Simulation summary

At the HSE06 level, interstitial O near the interface of amorphous Al2O3 on amorphous InGa3Zn2O8 (4.4 Å into the amorphous InGa3Zn2O8 from interface 1, bonded to 1 In + 2 O at charge +2, bonded to 1 Ga + 1 In + 1 Zn at charge -2) (remark: one site in one model; shallow levels aren't counted; the defect moves or rebonds away from this site; its depth differs with its charge) shows a stable charge with the Fermi level at the VBM of amorphous InGa3Zn2O8 of 2 e and a stable charge with the Fermi level at the CBM of amorphous InGa3Zn2O8 of -2 e.